According to HSE03, MgLaIrSi2 (100) (I-4m2, No. 119) (thickness t = 8.2 Å) has a calculated band gap of 0.0 eV.